First-principles data

FeMg2O6W in P1 / r²SCAN+U / ⟨V_Bader⟩(Mg) 4.7 Å3 / ⟨V_Bader⟩(Fe) 9.7 Å3 / ⟨V_Bader⟩(W) 8.6 Å3 / ⟨V_Bader⟩(O) 13.2 Å3
La5RuTe2 in Pbam / r²SCAN+rVV10 / unscreened plasma frequency 1.98 eV / √⟨v_F²⟩ 2.71 ×10⁵ m/s / ρλ 35.8 ×10⁻¹⁶ Ω m² / plasma frequency along the direction where it is lowest 1.56 eV / Drude plasma energy (maximum over directions) 2.42 eV / product of bulk resistivity and mean free path (ρ0λ) along the optimal axis 24.4 ×10⁻¹⁶ Ω m²
PdCuIn4 in P4/mmm / r2SCAN / cell volume per atom 21 Å³/atom
Au3Ga4La2Zn in P-4m2 / r2SCAN / 3d-projected electron count per Zn site in the occupied bands 9.9 / barycentre of the filled part of the Zn 3d band referenced to the Fermi energy -7.40 eV / 4s-projected electron count per Ga site in the occupied bands 1.3 / barycentre of the filled part of the Ga 4s band referenced to the Fermi energy -6.49 eV / 4p-projected electron count per Ga site in the occupied bands 2.4 / barycentre of the filled part of the Ga 4p band referenced to the Fermi energy -2.88 eV
AlInMnSe4 in I-4 / r²SCAN+rVV10 / hydrostatic pressure coefficient of the energy gap 24.1 meV/GPa / calculated ∂Eg/∂(ln V) -0.88 eV / calculated derivative of the smallest direct gap with respect to ln V -0.88 eV / d ln M/d ln V 0.05 / bulk modulus of elasticity 36.4 GPa
CoSnS in P21/c / r2SCAN / cell volume per atom 17 Å³/atom
AgIn5Zr4 in P4/mmm / r2SCAN / ⟨V_Bader⟩(Zr) 18.4 Å3 / ⟨V_Bader⟩(Ag) 19.7 Å3 / ⟨V_Bader⟩(In) 24.3 Å3
B2BaPt7Sr2 in R-3m / r2SCAN / imaginary dielectric function ε2 (interband only) at 0.5 eV 39 / imaginary dielectric function ε2 (interband only) at 0.75 eV 37 / imaginary dielectric function ε2 (interband only) at 1 eV 53 / imaginary dielectric function ε2 (interband only) at 1.25 eV 38 / imaginary dielectric function ε2 (interband only) at 1.5 eV 27 / imaginary dielectric function ε2 (interband only) at 2 eV 14